Simulation summary

DFT-PBEsol gives orthorhombic Mn5PtC2 (space group Immm) a near-Fermi-level density of states (DOS, window half-width ≈ 0.4 eV) of 1.060 states/eV per atom, a DOS spin polarization near EF of 13.44 % and a maximum site-projected spin moment of 1.249 μB.

BLYP gives cubic Au (space group Im-3m) a near-Fermi-level density of states (DOS, window half-width ≈ 0.4 eV) of 0.271 states/eV per atom.

HSE06+D3(BJ) predicts that As substituting for S (site 3 of 3) in TiPtS3Te (space group P3m1) (16.7% As) has a near-Fermi-level density of states (DOS, window half-width ≈ 0.4 eV) of 0.270 states/eV per atom.

DFT-PBEsol gives antimony incorporated on the selenium sublattice (SbSe) in tetragonal NiCo2Se4 (space group I4_1/amd) (substituted fraction x = 1/16) a near-Fermi-level density of states (DOS, window half-width ≈ 0.4 eV) of 0.534 states/eV per atom.

r2SCAN+D3(BJ)-ATM predicts that trigonal Ti8In2C3N3 (space group P-3m1) has a near-Fermi-level density of states (DOS, window half-width ≈ 0.4 eV) of 0.328 states/eV per atom.

DFT-r2SCAN gives Sn substituting for Bi in Y6CuBi2 (space group P31m) (1 in 6) (remark: doubtful: two programs disagree under PBEsol) a near-Fermi-level density of states (DOS, window half-width ≈ 0.4 eV) of 0.678 states/eV per atom and a total spin magnetic moment of the cell of 15.39 μB.

DFT-HSE06 predicts that YCd15Se16 (space group Im-3m) has a near-Fermi-level density of states (DOS, window half-width ≈ 0.4 eV) of 0.061 states/eV per atom.

HISS gives a neutral La vacancy (site 1 of 2) in La6Rh2CoAu (space group R3) (30-atom cell) a near-Fermi-level density of states (DOS, window half-width ≈ 0.4 eV) of 0.620 states/eV per atom.

HSEsol predicts that a neutral indium-on-nickel antisite defect (InNi) in cubic InNiSn (space group F-43m) (24-atom simulation cell) has a near-Fermi-level density of states (DOS, window half-width ≈ 0.4 eV) of 0.279 states/eV per atom.

r2SCAN+rVV10 gives the neutral nickel self-interstitial (Ni(i)) in tetragonal BaIrNiAs2 (space group I-4m2) (25-atom simulation cell) a near-Fermi-level density of states (DOS, window half-width ≈ 0.4 eV) of 0.537 states/eV per atom.

DFT-PBEsol gives the neutral carbon interstitial (C(i)) in tetragonal YGa6Al (space group P4/mmm) (64-atom simulation cell) a near-Fermi-level density of states (DOS, window half-width ≈ 0.4 eV) of 0.385 states/eV per atom.

DFT-PBEsol gives indium incorporated on the germanium sublattice (InGe) in rhombohedral CoTl2GeO6 (space group R3) (substituted fraction x = 1/4) a near-Fermi-level density of states (DOS, window half-width ≈ 0.4 eV) of 0.379 states/eV per atom, a DOS spin polarization near EF of -69.24 %, a total spin magnetic moment of the cell of 13.19 μB and a maximum site-projected spin moment of 2.613 μB.

r2SCAN-L predicts that tetragonal ZrPd6Bi (space group P4/mmm) has a near-Fermi-level density of states (DOS, window half-width ≈ 0.4 eV) of 0.437 states/eV per atom.

DFT (LDA) predicts that orthorhombic CaPdAl2Ge (space group Fmm2) has a near-Fermi-level density of states (DOS, window half-width ≈ 0.4 eV) of 0.261 states/eV per atom.

DFT-r2SCAN gives Au substituting for Pt in BaCaPtAl (space group R3m) (25% Au) a near-Fermi-level density of states (DOS, window half-width ≈ 0.4 eV) of 0.877 states/eV per atom.

DFT-PBEsol gives tetragonal Sc5FeZn4 (space group P4/mmm) a near-Fermi-level density of states (DOS, window half-width ≈ 0.4 eV) of 0.835 states/eV per atom.

DFT-r2SCAN gives a neutral indium-on-antimony antisite defect (InSb) (next to 3 Ga and 1 In) in rhombohedral InGa3AsSb3 (space group R3m) (32-atom simulation cell) a near-Fermi-level density of states (DOS, window half-width ≈ 0.4 eV) of 0.165 states/eV per atom.

r2SCAN+SOC predicts that a neutral Li-on-Re antisite in LiReO3 (space group R3c) (40-atom cell) has a near-Fermi-level density of states (DOS, window half-width ≈ 0.4 eV) of 0.322 states/eV per atom.

rVV10 gives aluminum incorporated on the tin sublattice (AlSn) (site 3 of 5) in orthorhombic Sn5Ge9 (space group Imm2) (substituted fraction x = 1/10) a near-Fermi-level density of states (DOS, window half-width ≈ 0.4 eV) of 0.161 states/eV per atom.

r2SCAN+rVV10 predicts that a neutral B interstitial in NaBa2Ta3O9 (space group P-3m1) (30-atom cell) has a near-Fermi-level density of states (DOS, window half-width ≈ 0.4 eV) of 0.183 states/eV per atom.

DFT-HSE06 gives zinc incorporated on the gold sublattice (ZnAu) in tetragonal CrPd9Au2 (space group P4/mmm) (substituted fraction x = 1/4) (remark: not the ground state) a near-Fermi-level density of states (DOS, window half-width ≈ 0.4 eV) of 0.589 states/eV per atom, a DOS spin polarization near EF of -7.48 % and a maximum site-projected spin moment of 3.518 μB.

DFT-r2SCAN gives monoclinic Zr2Ta2WC5 (space group Cm) a near-Fermi-level density of states (DOS, window half-width ≈ 0.4 eV) of 0.283 states/eV per atom.

SOGGA11 gives Fe substituting for Mo (next to 2 S and 4 Te) in TiMo3S2Te6 (space group Pm) (1 in 6) a near-Fermi-level density of states (DOS, window half-width ≈ 0.4 eV) of 0.533 states/eV per atom, a DOS spin polarization near EF of 8.66 %, a total spin magnetic moment of the cell of 1.644 μB and a maximum site-projected spin moment of 1.707 μB.

vdW-DF3-opt2 predicts that the neutral hydrogen interstitial (H(i)) in monoclinic Ti5In2 (space group C2/m) (28-atom simulation cell) has a near-Fermi-level density of states (DOS, window half-width ≈ 0.4 eV) of 1.118 states/eV per atom.